| compound | symmetry | method | result |
|---|---|---|---|
| Ba₂Ir₃O₁₀ | C2/m | hybrid DFT (HSE06) | computed VBM–CBM gap 0.7 eV |
| SrRuIrB₂ | I4̄m2 | DFT (r2SCAN) | shear modulus 58.1 GPa; Young's modulus of elasticity 147 GPa; Poisson's ratio 0.26; ρ_calc 8.01 g/cm³; inverse volume compressibility 94.3 GPa; universal anisotropy factor AU 3.5 |
| PdSi₂P₃ | Imm2 | DFT (r2SCAN) | Vzz at the Si nucleus -0.89 ×10²¹ V/m²; asymmetry parameter of the electric field gradient at Si 0.59 |
| MnPd₅Sn₃ | P6₃/mcm | DFT (r2SCAN) | distance between the nearest palladium and tin atoms 2.63 angstrom; distance between the nearest manganese and palladium atoms 2.78 angstrom; Pd–Pd nearest-neighbor distance 2.85 angstrom |
| Y₇Ir₂Se₂ | Imm2 | DFT (r2SCAN) | average partial charge on yttrium by Bader partitioning 1.37 e; average partial charge on iridium by Bader partitioning -3.17 e; average partial charge on selenium by Bader partitioning -1.63 e |
| La₂Cr₃Si₄ | P2₁/c | DFT (r2SCAN) | Si–Si nearest-neighbor distance 2.41 angstrom; distance between the nearest chromium and silicon atoms 2.43 angstrom; distance between the nearest lanthanum and silicon atoms 3.11 angstrom |
| Sr₂ThHfP₄ | P2/m | r2SCAN+rVV10 | reflectivity for light of wavelength 450 nm 31 %; reflectivity for light of wavelength 550 nm 39 %; reflectivity for light of wavelength 633 nm 40 %; reflectivity for light of wavelength 650 nm 40 % |
| Sc2Mg2Au3Zn | P-4m2 | DFT (r2SCAN) | C11 162 GPa; C12 46.1 GPa; C13 82.9 GPa; C33 127 GPa; C44 57.3 GPa; C66 20.2 GPa |
| YInF₆ | Fm3̄m | hybrid DFT (HSE06) | computed VBM–CBM gap 8.3 eV |
| Ba(OH)F | Pmn21 | hybrid DFT (HSE06) | computed VBM–CBM gap 6.1 eV |
| RbVO2(HPO4) | Pbca | DFT (r2SCAN) | electron effective mass along [100] 1.7 m0 |
| TbUSe₄ | C2/m | r2SCAN+rVV10 | U-site m_spin magnitude (incl. SOC, excl. 4f moments) 1.28 μB |
| Tl₂Cr₃Se₆ | C2/m | hybrid DFT (HSE06) | computed VBM–CBM gap 0.0 eV |
| Sc₆RuCu₅ | Cmmm | DFT (r2SCAN) | mean Bader basin volume V_Bader of Sc 11.3 Å3; mean Bader basin volume V_Bader of Ru 26.2 Å3; mean Bader basin volume V_Bader of Cu 21.7 Å3 |
| CaAuInGa | Cmc2₁ | DFT (r2SCAN) | unsigned quadrupole coupling constant (QCC) of In 69.1 MHz; max. NQR freq. (In) 10.8 MHz; Vzz at the Ga nucleus 3.98 ×10²¹ V/m²; asymmetry parameter of the electric field gradient at Ga 0.61; unsigned quadrupole coupling constant (QCC) of Ga 16.4 MHz; max. NQR freq. (Ga) 8.71 MHz |
| CaCuSb | P63/mmc | DFT (r2SCAN) | density of states at the Fermi energy 0.025 per eV per atom |
| FeMoCl6 | P-31c | r2SCAN+U+rVV10 | formation energy -1.2 eV per atom |
| K₂(AsF₆)F₂ | C2/m | DFT (r2SCAN) | density of states effective mass for electrons 22 m0; effective density of states in the conduction band at room temperature 2.6e+21 cm^-3; energy offset of the next same-spin conduction band 2.95 eV; energy distance to the bottom of the conduction band of opposite spin 2.98 eV; hole DOS effective mass 25 m0; 300 K effective density of valence-band states NV 3.2e+21 cm^-3 |
| Pd5ZnS | P4/mmm | DFT (r2SCAN) | shear modulus 50.7 GPa; Young's modulus of elasticity 138 GPa; Poisson's ratio 0.36; ρ_calc 10 g/cm³; inverse volume compressibility 163 GPa; universal anisotropy factor AU 0.34 |
| RbScPo₂ | R3̄m | r2SCAN shifted to the HSE06 gap with spin–orbit coupling | long-wavelength refractive index 2.97; optical permittivity ε_opt 8.82; refractive index at a wavelength of 589 nm 3.22; optical birefringence (λ → ∞) 0.429; double refraction for 589 nm light 0.235; photon energy at which the direct absorption coefficient reaches 1 μm⁻¹ 1.12 eV |
| C11H13ClF3N3O4S3 | Cc | r2SCAN+rVV10 | average partial charge on carbon by Bader partitioning 0.28 e; average partial charge on hydrogen by Bader partitioning 0.18 e; average partial charge on oxygen by Bader partitioning -1.39 e; average partial charge on nitrogen by Bader partitioning -1.35 e; average partial charge on sulfur by Bader partitioning 2.14 e; average partial charge on chlorine by Bader partitioning -0.22 e |
| YPdAuZn | R3m | DFT (r2SCAN) | ratio of absorption cross-section to particle volume for a small sphere suspended in water at wavelengths of 400 to 700 nm 28 μm²/μm³; ratio of absorption cross-section to particle volume for a small sphere suspended in water at wavelengths of 700 to 1350 nm 4.2 μm²/μm³ |
| NaH₂PO₄ | P2₁/c | DFT (r2SCAN) | C44 18.8 GPa; C55 22.9 GPa; C66 27.5 GPa; C15 6.4 GPa; C25 -1.8 GPa; C35 8.2 GPa |
| GdCrVO₆ | Cc | r2SCAN+U | magnetic moment per atom 1.0 μB/atom |